{"compound": "Ba3MgSi2O8", "space_group": "P-3m1", "method": "DFT-r2SCAN", "shear modulus G [GPa]": 55, "Young's modulus of elasticity [GPa]": 141}
{"compound": "Li2FeAgAs2", "space_group": "P-4m2", "method": "DFT-r2SCAN", "largest atomic magnetic moment [μ_B]": 3.25, "magnetisation μ_0M [T]": 0.00, "E(lowest non-FM order) − E(FM) [meV per magnetic atom]": -233}